(2×1) reconstruction of clean Si(001), band of the antisymmetric deformation of SiH3 bonded to C (mixed with the umbrella of SiH3 bonded to C; 2 modes per cell) at the reacting site after the step SiH4(g) → SiH3* + H* (at the two atoms of one dimer (bare Si and bare C)), supercell cross-section 2.4 nm²; rev-vdW-DF2 (remark: the product may have lower forms); intensity-weighted mean harmonic frequency: 1883 cm^-1
low quartz (SiO2), F_O-H_i complex, charge 0, C1 symmetry, local vibrational mode: the 3rd highest of 4, mainly a stretch of Si-F, in a phonon gap; HSE06 at r2SCAN's lattice (remark: its lab check passed, but had no case like this); harmonic frequency: 940 cm^-1
diamond (111) face with all top-layer carbon atoms singly terminated by hydrogen, gain peak (mostly the antisymmetric deformation of CH3 bonded to Si) in the infrared difference spectrum (after less before, reacting groups only, field normal to the surface, 20 cm-1 line width) of the step C-H* + SiMe3(NMe2) → C-SiMe3* + HNMe2, supercell cross-section 0.9 nm²; r2SCAN+rVV10 (remark: the product may have lower forms); harmonic vibrational frequency: 1470 cm^-1
beta-Si3N4 in P6_3/m, no. 176, Mg_Si-Ti_Si complex, charge -2, C1 symmetry, local vibrational mode: the 2nd highest of 4, mostly of atoms other than the defect's Mg; PBEsol at r2SCAN's lattice (remark: may lie within the host's longitudinal optical band); harmonic frequency: 1173 cm^-1
monoclinic HfO2 in P21/c, In on Hf's site next to N on O's site, charge +3, at a 3-fold site of O, C1 symmetry, local vibrational mode: the 2nd highest of 2, an asymmetric O-N-O stretch; HSE06 at r2SCAN's lattice (remark: its lab check passed, but had no case like this); harmonic frequency: 1017 cm^-1
gaseous ZnH(OH)⁺, doublet, cation of: hydrido(hydroxo)zinc; ωB97X-D3(BJ); harmonic normal-mode frequency no. 1 of 6 counted from the lowest: 319 cm^-1; harmonic normal-mode frequency no. 2 of 6 counted from the lowest: 340 cm^-1; harmonic normal-mode frequency no. 3 of 6 counted from the lowest: 376 cm^-1; harmonic normal-mode frequency no. 4 of 6 counted from the lowest: 553 cm^-1; harmonic normal-mode frequency no. 5 of 6 counted from the lowest: 2072 cm^-1; harmonic normal-mode frequency no. 6 of 6 counted from the lowest: 3618 cm^-1
clean AlAs(110), band of the rock of CH3 bonded to C (mixed with the C-C stretch of CH3 bonded to C; the 3rd highest in wavenumber of 3 such; 3 modes per cell) at the reacting site after the step AsH2C(CH3)3(g) → AsHC(CH3)3* + H* (at two bonded surface atoms (bare Al and bare As)), supercell cross-section 1.4 nm²; PBEsol (remark: the product may have lower forms); intensity-weighted mean harmonic frequency: 916 cm^-1
α-Al2O3 in R-3c, Ca on Al's site next to interstitial H, charge +2, C1 symmetry, local vibrational mode: the 2nd highest of 2, a bend or wag of H across its bond to O; RPBE at r2SCAN's lattice; harmonic frequency: 1223 cm^-1
Ge, P_Ge-H_i complex, at the measured lattice, charge 0, C3v symmetry, local vibrational mode: the 2nd highest of 4, a bend or wag of H across its bond to Ge, 2-fold degenerate; r²SCAN (remark: the structure may be metastable in r2SCAN); harmonic frequency: 772 cm^-1; harmonic vibrational frequency (64-site supercell, single k-point): 740 cm^-1; harmonic LVM frequency ω after D-for-H substitution at the defect: 547 cm^-1
GaN, Fe_Ga-S_N complex, charge +1, C3v symmetry, local vibrational mode: the highest of 2, mainly a stretch of Fe-S, in a phonon gap; r²SCAN (remark: its lab check passed, but had no case like this); harmonic frequency: 397 cm^-1; harmonic LVM frequency with the defect's S as S-34 instead of S-32: 389 cm^-1
β-Ga2O3, C_O-Sn_Ga complex, charge -1, at a 4-fold site of O and a 6-fold site of Ga, C1 symmetry, local vibrational mode: the only one, mainly a stretch of Ga-C; r²SCAN (remark: its lab check passed, but had no case like this); harmonic frequency: 919 cm^-1; harmonic wavenumber ν̃ with the defect's carbon-12 atom replaced by carbon-13: 887 cm^-1
zinc-blende InP in F-43m, P on In's site next to Si on In's site, charge +1, Cs symmetry, local vibrational mode: the 4th highest of 10 found about its light atoms; r²SCAN (remark: the defect has a further local mode, which wasn't calculated; further local modes may be missing); harmonic frequency: 378 cm^-1
4H-SiC, P_Si-N_i complex, 4H polytype, charge 0, Cs symmetry, local vibrational mode: the 2nd highest of 3; HSE06 at r2SCAN's lattice (remark: may lie within the host's longitudinal optical band); harmonic frequency: 1014 cm^-1
2H-MoS2, N_S-Nb_Mo complex, 2H polytype, at the measured lattice, charge 0, Cs symmetry, local vibrational mode: the 3rd highest of 4; r²SCAN; harmonic frequency: 550 cm^-1; harmonic wavenumber after ¹⁴N → ¹⁵N isotopic substitution at the defect N atom: 532 cm^-1
clean Co(0001) surface, gain peak (mostly the antisymmetric C-H stretch of CH3 bonded to C) in the infrared difference spectrum (after less before, reacting groups only, field normal to the surface, 20 cm-1 line width) of the step EtSH → SEt* + H* (EtSH dissociates at a bond to H), supercell cross-section 0.8 nm²; r2SCAN+rVV10 (remark: such values missed their lab check in r2SCAN+rVV10; the product may have lower forms); harmonic vibrational frequency: 3072 cm^-1
gaseous SiBr2I, name: dibromoiodosilyl radical; ωB97X-D3(BJ); harmonic normal-mode frequency no. 1 of 6 counted from the lowest: 86 cm^-1; harmonic normal-mode frequency no. 2 of 6 counted from the lowest: 94 cm^-1; harmonic normal-mode frequency no. 3 of 6 counted from the lowest: 147 cm^-1; harmonic normal-mode frequency no. 4 of 6 counted from the lowest: 331 cm^-1; harmonic normal-mode frequency no. 5 of 6 counted from the lowest: 461 cm^-1; harmonic normal-mode frequency no. 6 of 6 counted from the lowest: 484 cm^-1
bixbyite In2O3 in Ia-3, N on O's site next to a vacancy of In, charge +2, C1 symmetry, local vibrational mode: the 3rd highest of 3 found about its light atoms; RPBE at r2SCAN's lattice (remark: its lab check passed, but had no case like this; the defect has a further local mode, which wasn't calculated); harmonic frequency: 791 cm^-1
zinc-blende Si0.5Ge0.5, B_Ge center, an ordered alloy, charge -1, Td symmetry, local vibrational mode: the 2nd highest of 2, 3-fold degenerate, in a phonon gap; RPBE at r2SCAN's lattice (remark: its lab check passed, but had no case like this); harmonic vibrational frequency (64-site supercell, single k-point): 286 cm^-1
GaAs, Si_As-Si_Ga complex, charge 0, C3v symmetry, local vibrational mode: the highest of 4, shared by the defect's Si and Si; HSE06 at r2SCAN's lattice; harmonic vibrational frequency (64-site supercell, single k-point): 467 cm^-1